First-principles data

r²SCAN+rVV10 gives a sheet of GeSb2SeTe3 (Pm) (1 layer) a cleavage energy E_cl of 0.33 J/m2.